PBEsol run on Ca4Cu (space group P-1, No. 2), neutral vacancy on the Ca sublattice (10-fold site), Cu-rich limit, 30-atom supercell (remark: doubtful: a label or description may not fit the structure that was computed) finished: defect formation enthalpy ΔHf = 0.74 eV
PBEsol run on Rb2MgMnF6 (space group P4/mmm, No. 123), neutral Mn self-interstitial, 30-atom host supercell, chemical potentials taken from the elemental phases (remark: not the ground state) finished: defect formation enthalpy ΔHf = 6.65 eV